Simulation summary

Formula & System & Theory & Remark & Harm. freq. [cm-1] \\
\hline
OH-terminated α-cristobalite SiO$_2$(101) with 4.9 single Si-OH groups per nm² & band of the twist of CH2 bonded to two C (the higher in wavenumber of 2 such; one mode per cell) at the reacting site after the step O-H* + Ir(MeCp)(chd) → O-Ir(chd)* + MeCpH (chd = 1,3-cyclohexadiene), 1.6 nm² cell & rev-vdW-DF2 & such values missed their lab check in r2SCAN+rVV10; the product may have lower forms & 1218 \\